Simulation summary

| Formula | Space group | System | Functional | Remark | Result | observed |
|---|---|---|---|---|---|---|
| Ti₂W₃C₂N₃ | No. 156 | neutral W vacancy (site 2 of 3), 40-atom simulation cell | PBEsol | doubtful | net spin magnetic moment per cell 0.000 μ_B | - |
| indium copper gallium oxide (InCuGa₂O₄) | No. 2 | - | r²SCAN+rVV10 | - | near-Fermi-level density of states (DOS, window half-width ≈ 0.4 eV) 0.100 states/eV per atom | - |
| BaCoS2O8 | C2/m | neutral Co interstitial, 36-atom cell | vdW-DF2 | - | net spin magnetic moment per cell 10 μ_B; largest on-site spin moment 2.370 μ_B | - |
| NaLiTa2S4 | P-3m1 | (11-20) surface, 8.3 Å film | HSE06 | - | computed band-gap energy 0.55 eV | - |
| rubidium tin chloride (RbSn₂Cl₅) | No. 69 | Sb replacing Sn, substitution level 1/8 | HSE06 | - | computed E_gap (HOMO-LUMO) 1.716 eV; net spin magnetic moment per cell 1 μ_B; largest on-site spin moment 0.604 μ_B | - |
| Mg₂Rh₂Al intermetallic | No. 127 | Cd replacing Mg, substitution level 1/12 | r2SCAN | - | lattice parameter a 6.300 Å; unit cell dimension c 4.141 Å; mean distance between the dopant and its 15 nearest neighbours 3.048 Å; volumetric strain based on volume per atom 0.387 % | - |
| Pt₂TeSe₃ | No. 26 | - | r2SCAN | - | computed band-gap energy 0.00 eV | - |
| Ta₂RuRhCo₂Al₂ | No. 115 | - | PET-OMat-S (machine-learned potential) | - | cell volume per atom 14.2 Å^3/atom | - |
| high-pressure clinoenstatite (magnesium metasilicate) | - | H replacing O (4-fold site), substitution level 1/24 | DD-r²SCANH | doubtful | computed widest gap in the density of states around EF 4.425 eV | undoped MgSiO3 (enstatite, Pbca): band gap = 8.8 eV (300 K, normal-incidence specular reflectance) |
| Na₂ZnPH | No. 11 | - | r²SCAN+rVV10 | - | cell volume per atom 16.7 Å^3/atom | - |
| titanium molybdenum aluminum nitride (Ti₅Mo₃Al₄N₄) | No. 156 | Ga replacing Al (site 3 of 4), 8.33% Ga substitution | HSE12s | - | near-Fermi-level density of states (DOS, window half-width ≈ 0.4 eV) 0.415 states/eV per atom | - |
| Pb2SnSSe2 | P-3m1 | (11-20) surface, 8.5 Å film | LDA | - | E_vac − E_VBM 4.58 eV | - |
| CoCuAl₄ intermetallic | No. 156 | neutral Cu antisite on the Al site (next to 6 Al, 3 Co and 3 Cu), 24-atom simulation cell | HSE06 | doubtful | net spin magnetic moment per cell 6.515 μ_B | - |
| Y3NbRu4 | P4/mmm | Ir substituting for Ru (8-fold site), 1 in 16 | PBEsol | - | ΔE_sub -1.13 eV | - |
| NiCu2Al2 | R3m | neutral Cu-on-Al antisite (next to 6 Al and 6 Cu), 35-atom cell, from the pure elements | PET-MAD-S 1.6 (machine-learned potential) | - | defect formation energy -0.16 eV | - |
| zirconium germanide (Zr₂Ge) | - | (100)-cut slab, ca. 10 Å thick, outermost zirconium exchanged for titanium | HSE06 | - | computed band-gap energy 0.00 eV | - |